DFT results

r2SCAN meta-GGA run on 4H-CSi, defect pair of arsenic replacing silicon and vanadium replacing silicon, Si_h–Si_k site pair, M(q = +1) = 1 μ_B, M(q = 0) = 2 μ_B (remark: this method missed its lab check) finished: donor level (+1/0) above Ev = 1.33 eV, donor level (+1/0) below Ec = 1.28 eV
r2SCAN meta-GGA run on Be-doped InAlP₂ (P-4m2, 3.12% of In sites substituted, 3.4×10²⁰ cm⁻³), neutral dopants arranged periodically in an ordered alloy, fixed undoped r2SCAN cell, without spin-orbit interaction (remark: not checked against measurements) finished: penetration of the Fermi level into the valence band = 0.145 eV, E_CBM − EF = 2.069 eV
PBE0-D3(BJ)/SMD//B3LYP-D4 run on the aqueous cleavage of the Si-N bond of SiF3-N(SiH3)2 (a cluster model of silicon nitride) by water, 4 further explicit waters, in pure water, associative path (remark: this method missed its lab check; ωB97M-V's Si-N barriers are far below those from measured etch rates) finished: overall free-energy barrier ΔG‡ (25 °C, largest climb from the reactants or any earlier minimum) = 34.1 kJ/mol, log10 k (Eyring, per bond, k in s⁻¹, 25 °C, pure water) = 6.8
B3LYP-D4/C-PCM run on transition state 1 of the Si(OSiH₃)₃-OH + NH₂O⁻ reaction in water (Si–O scission, cluster model of SiO₂), 3 further explicit waters, etchant at 1 mol/L, associative path; at this point: Si-O forms and H transfer finished: Si–O distance to the leaving group = 1.636 angstrom, modulus of the imaginary frequency ωi = 117 cm⁻¹, forming Si–O bond distance = 2.405 angstrom, entering group–reaction centre–leaving group angle = 79 deg